First-principles data

FeLi<sub>2</sub>Te<sub>2</sub> in P-4m2, tetragonal, +1% biaxial strain parallel to (001) by PBE (remark: not the ground state) => average volume per atom 26.2 Å³ per atom
Sb<sub>2</sub>S<sub>3</sub> in R-3m, rhombohedral by r2SCAN+D3(BJ) => calculated energy gap 0.36 eV [observed: Sb2S3 (antimonite, Pnma): band gap = 1.7 eV]